formula & theory & remark & result \\
\hline
Sn on Se's site in free-standing monolayer 2H-WSe2 & HSE06 & - & thermodynamically stable charge state with the Fermi level at mid-gap 0.00 e; upper limit of the stable charge-state range 1 e; most negative thermodynamically stable charge -1 e \\
O_S in free-standing monolayer Janus 2H-WSSe & rev-vdW-DF2 & - & thermodynamically stable charge state with the Fermi level at mid-gap 0.00 e \\
W-site Zr in free-standing 2H-WTe2 single layer & HSE06 & - & thermodynamically stable charge state with the Fermi level at mid-gap -1 e; upper limit of the stable charge-state range 0.00 e; most negative thermodynamically stable charge -2 e \\
Na_In in free-standing monolayer InSe & dielectric-dependent range-separated hybrid r2SCAN & a further charge may be stable & thermodynamically stable charge state with the Fermi level at mid-gap 0.00 e; upper limit of the stable charge-state range 2 e; most negative thermodynamically stable charge -2 e \\
Mg_Ga in free-standing monolayer GaSe & HSE06 & - & thermodynamically stable charge state with the Fermi level at mid-gap -1 e; upper limit of the stable charge-state range 1 e; most negative thermodynamically stable charge -1 e \\
single F adatom on a freestanding 1T-SnS2 monolayer & rev-vdW-DF2 & - & thermodynamically stable charge state with the Fermi level at mid-gap 1 e \\
adatom of H on free-standing puckered monolayer SnS & dielectric-dependent range-separated hybrid r2SCAN & - & thermodynamically stable charge state with the Fermi level at mid-gap 1 e; upper limit of the stable charge-state range 1 e; most negative thermodynamically stable charge -1 e \\
O on Sb's site in free-standing monolayer antimonene (buckled honeycomb) & rev-vdW-DF2 & - & thermodynamically stable charge state with the Fermi level at mid-gap 0.00 e \\
Si on B's site in free-standing monolayer h-BN & r2SCAN+rVV10 & - & thermodynamically stable charge state with the Fermi level at mid-gap 0.00 e \\
C on S's site in free-standing monolayer PdS2 (pentagonal) & dielectric-dependent range-separated hybrid r2SCAN & - & thermodynamically stable charge state with the Fermi level at mid-gap 0.00 e; upper limit of the stable charge-state range 0.00 e; most negative thermodynamically stable charge -1 e \\
S vacancy filled by O2 in a freestanding 2H-MoS2 monolayer & HSE06 & - & thermodynamically stable charge state with the Fermi level at mid-gap 0.00 e; sole thermodynamically stable charge 0.00 e \\
single Al adatom on a freestanding 1T-PtSe2 monolayer & dielectric-dependent range-separated hybrid r2SCAN & - & thermodynamically stable charge state with the Fermi level at mid-gap 0.00 e; upper limit of the stable charge-state range 1 e; most negative thermodynamically stable charge -1 e \\